Calculated properties

PBEsol+D3(BJ) predicts that C3H5AuIN [No. 11] (remark: doubtful) has a hole mass (harmonic mean over directions) of 2.190 m_e.
r2SCAN meta-GGA predicts that Ga3Al2P3As2 [R3m] has a hole mass (harmonic mean over directions) of 0.242 m_e.
DFT (PBEsol) predicts that CsKAu2Cl8 [C2] (remark: doubtful) has a hole mass (harmonic mean over directions) of 3.383 m_e.
r²SCAN+rVV10 gives AlAgMo2O8 [P-3m1] (remark: doubtful) a hole mass (harmonic mean over directions) of 6.040 m_e.